First-principles data

Compound; Space group; Functional; Formation energy from the elements [eV atom⁻¹]
rhombohedral W2V2SrBa3O12; No. 148; r2SCANh; -2.89
BiCuO3; R3c; r2SCAN+U; -0.93